the FeNi4 (0 0 1) surface (space group Immm, no. 71) (6.1 Å thick) was studied in LDA, where its work function Φ equals 4.98 eV. Experimentally, FeNi4 (Fm-3m) has a work function of 5 eV.
A Ta(Nb) center in NbWS4 (space group P-6m2, no. 187) (1/4 substitution) was studied in LDA, where its average DOS within approximately ±0.4 eV of the Fermi level equals 0.357 states/eV per atom.
An Ag(Pd) center in PdSe2 (space group Pa-3, no. 205) (1/8 substitution) was studied in PW91 (remark: doubtful: it includes the strain energy of another functional's geometry), where its substitutional energy equals 0.53 eV.
ordered In0.25Ga0.75Te0.25Se0.75 (space group P3m1, no. 156) was studied in PBE+D3(BJ) (remark: doubtful), where its G_H equals 14.02 GPa, its E_VRH equals 36.13 GPa, its elastic constant C11 equals 66.15 GPa, its elastic constant C12 equals 31.10 GPa, its elastic constant C13 equals 10.53 GPa and its elastic constant C33 equals 37.63 GPa.
Within PBEsol, the GaAlNP (11-20) surface (space group R3m, no. 160) (6.9 Å thick) is found to have a surface energy γ of 0.52 J m-2.
TiW2MoSe4Te3S (space group Pm, no. 6) was studied in PBE+D3(BJ), where its volume equals 21.4 Å^3/atom.
The (11-20) surface of Sr2NI (space group R-3m) (5.9 Å film) was studied in PBEsol, where its surface energy γ equals 0.64 J m-2.
Within AM05, a Se(As) center (next to 1 Al and 3 Ga) in Ga2AlAs3 (space group Cm, no. 8) (-1% biaxial strain in the (001) plane, 1/15 doping) (remark: doubtful: it includes the strain energy of another functional's geometry) is found to have a substitutional energy of 0.45 eV.
Within SevenNet-l3i5 (machine-learned potential), a Sc(Ga) (q = 0) center (site 1 of 6) in ScAlGa6O12 (space group P1, no. 1) (40-atom cell, μ_i = μ_i(pure element)) is found to have an E_f of -4.18 eV.
the Be2Co4GaGe (11-20) surface (space group R-3m, no. 166) (5.8 Å thick) was studied in PBE, where its work function Φ equals 4.55 eV.
Within SCAN, a H(i) (q = 0) center in LaYGeO5 (space group Pc, no. 7) (supercell size: 32 atoms) is found to have a total spin moment m_s of the cell of 1 μB and a largest single-site spin moment (m_max) of 0.202 μB.
Within PBE, the (110) surface of CuSnP2 (space group I-42d) (7.9 Å film) is found to have a work function Φ of 4.93 eV.
A Mo(Re) (q = 0) center in MoReS4 (space group Pmma, no. 51) (supercell size: 24 atoms) was studied in PBE+D3(BJ), where its average DOS within approximately ±0.4 eV of the Fermi level equals 0.367 states/eV per atom.
Within r2SCAN, CdAl2S2O2 (space group Imma, no. 74) is found to have a directional harmonic mean hole mass ⟨1/m_h*⟩⁻¹ of 0.569 m_e.
ordered Ba0.5Sr0.5Zr0.5Ti0.5O3 (space group F-43m, no. 216) was studied in LDA, where its electron band mass equals 0.56 m_e.
Ta2NbVO10 (space group Pm, no. 6) was studied in LDA+U (remark: doubtful: it includes the strain energy of another functional's geometry), where its excess enthalpy over a mechanical mixture of P2/m TaNbO5 and P2/m TaVO5 equals 0.185 meV atom⁻¹.